formula  space group  case  functional  remark  result
hafnium titanium sulfide HfTi₄S₁₀  P3̄m1  neutral sulfur monovacancy (V_S) (site 2 of 5), 60-atom simulation cell  HISS  -  calculated largest energy gap near the Fermi level 0.684 eV; calculated energy gap between occupied and unoccupied states 0.133 eV
Ru-Rh compound Ru₂Rh  P3̄m1  neutral carbon interstitial (Cᵢ), 54-atom simulation cell  HSE06  -  density of states within about 0.4 eV of the Fermi energy 0.811 states/eV per atom
Cd₂Zn₃S₃Se₂  R3m  -  HSEsol  -  calculated bandgap energy 1.59 eV
W-Rh compound WRh₂  I4₁/amd  -  PBEsol  -  ΔEf -0.20 eV per atom
CaSiN₂(110) slab  I4̄2d  d_slab = 3.7 Å  MS1  -  ionization potential 4.14 eV
Al₃P₂Sb  I4̄m2  -  DD-RSH-CAM  -  calculated largest energy gap near the Fermi level 1.710 eV; calculated energy gap between occupied and unoccupied states 1.710 eV
In-Sn-Bi compound InSnBi  P3m1  -  HSE12s  -  calculated bandgap energy 0.00 eV
Mg-La-Pd compound Mg₂LaPd  Cmcm  (100) surface plane, d_slab = 10.7 Å  optB88-vdW  -  density of states within about 0.2 eV of the Fermi energy 0.767 states/eV per atom
nickel aluminum oxide Ni₂AlO₄  I4₁/amd  neutral aluminum monovacancy (V_Al), 28-atom host supercell, chemical potentials taken from the elemental phases  HSE06  doubtful: it includes the strain energy of another functional's geometry  formation energy E_f 8.60 eV
CdGeTeO6  P312  (11-20) surface, 5.1 Å film  r2SCAN  -  mean nearest-neighbour (NN) spacing 1.837 Å; z_max − z_min of the slab's atomic positions 4.739 Å; smallest interatomic separation 1.682 Å
Sr-Hf-Pt compound SrHfPt  P4/nmm  (100) surface plane, d_slab = 11.7 Å  rev-vdW-DF2  -  electron work function 3.35 eV
Sr-Mn-Bi compound SrMnBi₂  C2  neutral bismuth monovacancy (V_Bi) (8-fold site), 32-atom simulation cell  HISS  doubtful  calculated largest energy gap near the Fermi level 0.474 eV; calculated energy gap between occupied and unoccupied states 0.474 eV; total spin magnetic moment of the cell 1 μB
RhBiS2  R-3m  -  PBEsol  -  bulk modulus 95 GPa
francium thallium iodide Fr₂Tl₃I₅  C2/m  (010) surface plane, d_slab = 10.1 Å  r²SCAN+D3(BJ)-ATM  -  ionization potential 4.90 eV
TaMoN  P4/nmm  Sb substituting for Mo, 12.5% Sb  HSE06  -  density of states within about 0.4 eV of the Fermi energy 0.189 states/eV per atom
In3Ga2AlN6  P2  -  HSE06  -  calculated largest energy gap near the Fermi level 1.857 eV; calculated energy gap between occupied and unoccupied states 1.857 eV
scandium aluminum niobium oxide ScAlNb₂O₈  Cm  neutral interstitial niobium (Nbᵢ), 36-atom simulation cell  revPBE0  doubtful: the result may have an error that comes from the set-up or the analysis  largest local magnetic moment (spin contribution) 0.470 μB
TaNb6C3N4  Cm  -  HSE06  -  density of states within about 0.4 eV of the Fermi energy 0.380 states/eV per atom
Mg₂Cd₂AsSe₂I  P1  -  HLE17  doubtful  hole conductivity effective mass (directional harmonic mean) 0.864 m0
Nb-Cu-Sn compound NbCuSn  Pnma  (010) surface plane, d_slab = 7.8 Å  HSEsol+SOC  -  calculated bandgap energy 0.00 eV
CaSiF6  R-3  -  HSE06  -  calculated largest energy gap near the Fermi level 10.16 eV; calculated energy gap between occupied and unoccupied states 10.16 eV
Ge₃SiC  C2/m  phosphorus atom occupying a carbon lattice site (P_C), 1/6 substitution  LDA  doubtful: it includes the strain energy of another functional's geometry  substitution energy E_sub -1.90 eV
lutetium zirconium oxide Lu₂ZrO₅  Cmcm  (010) surface plane, d_slab = 10.9 Å  PBEsol  -  ionization potential 6.34 eV
Yb2O2S  P-3m1  neutral Yb vacancy, 30-atom cell, from the pure elements  r2SCAN  doubtful  formation energy E_f 10.78 eV